Calculated properties

We ran r2SCAN+rVV10 on a film of Ir (001) on Sr-terminated orthorhombic perovskite-structured SrHfO3 (101) and found that its equilibrium interface separation deq is 2.29 Å.
We ran r2SCAN+rVV10 on R-3m KLaO2(10-14) on P4/nmm SnO(001) and found that its work of separation per unit area is 0.293 J/m^2, its shortest film–substrate distance is 3.65 Å and its interface dipole potential is -0.335 eV.
We ran HSE06 + SOC on the junction between In0.5Ga0.5As0.0625Sb0.9375 and In0.25Al0.0625Ga0.6875Sb, pseudomorphic on In0.125Al0.875Sb(001) and found that its conduction-band edge of In0.25Al0.0625Ga0.6875Sb above that of In0.5Ga0.5As0.0625Sb0.9375 is 0.124 eV, its valence-band edge of In0.5Ga0.5As0.0625Sb0.9375 above that of In0.25Al0.0625Ga0.6875Sb is 0.0626 eV, its theoretical band gap Eg of In0.5Ga0.5As0.0625Sb0.9375 is 0.239 eV and its theoretical band gap Eg of In0.25Al0.0625Ga0.6875Sb is 0.426 eV.
When hexagonal Cu1 Lu6 Sn2 (P-62m) is calculated with r2SCAN+rVV10, the theoretical band-gap energy is 0.0 eV.